Calculated properties

DFT-r2SCAN predicts that CoLaGeN (P4/nmm) has an electrical resistivity due to phonon scattering at 300 K in the direction of highest conductivity (r²SCAN plus any spin-orbit coupling correction) of 45.67 μΩ·cm.
DFT-r2SCAN gives YPd5Al2 (I4/mmm) an electrical resistivity due to phonon scattering at 300 K in the direction of highest conductivity (r²SCAN plus any spin-orbit coupling correction) of 7.97 μΩ·cm.
DFT-r2SCAN gives Ti3CSe (Cmcm) an electrical resistivity due to phonon scattering at 300 K in the direction of highest conductivity (r²SCAN plus any spin-orbit coupling correction) of 52.32 μΩ·cm.
DFT-r2SCAN predicts that Ti4ON3 (Pm-3m) has an electrical resistivity due to phonon scattering at 300 K in the direction of highest conductivity (r²SCAN plus any spin-orbit coupling correction) of 27.25 μΩ·cm.
DFT-r2SCAN predicts that Al2Sc5O2 (Imma) has an electrical resistivity due to phonon scattering at 300 K in the direction of highest conductivity (r²SCAN plus any spin-orbit coupling correction) of 74.27 μΩ·cm.
DFT-r2SCAN predicts that PdRh7 (Fm-3m) has an electrical resistivity due to phonon scattering at 300 K in the direction of highest conductivity (r²SCAN plus any spin-orbit coupling correction) of 8.69 μΩ·cm.
DFT-r2SCAN predicts that VTiC (I-42d) has an electrical resistivity due to phonon scattering at 300 K in the direction of highest conductivity (r²SCAN plus any spin-orbit coupling correction) of 30.49 μΩ·cm.
DFT-r2SCAN predicts that orthorhombic RhSi has an electrical resistivity due to phonon scattering at 300 K in the direction of highest conductivity (r²SCAN plus any spin-orbit coupling correction) of 24.82 μΩ·cm.